compound  symmetry  system  method  surface energy [J m-2]
FeCoPt  P$\bar{6}$m2, #187  (11$\bar{2}$0) facet, 4.1 Å thin film  EAM (force field)  2.3